DFT results

Task: estimate the r²SCAN result for a (11$\bar{2}$0) slab of hexagonal AuV$_4$SiC$_2$ [P$\bar{6}$m2, No. 187] (4.4-Å-thick slab).
Answer: average nearest-neighbor distance ⟨d$_{NN}$⟩ 2.086 Å, slab thickness between the outermost nuclei 3.540 Å and shortest interatomic distance 1.918 Å

Q: What does LDA give for a (010) slab of orthorhombic Ge$_5$Si$_3$C$_2$ [Imm2, No. 44] (3.6-Å-thick slab) (remark: doubtful)?
A: The density of states within about 0.2 eV of the Fermi energy is 0.303 states/eV per atom.